First-principles data

Within r2SCAN, hydrogen interstitial in melt-quenched amorphous InGaZnO4 (270 K/ps) (remark: a learned potential made the glass; not checked against measurements; in r2SCAN it would probably ionise first at some sites) is found to have a standard deviation over sites of the lowest single-hop barrier (charge -1, H moves among the metals) of 0.36 eV.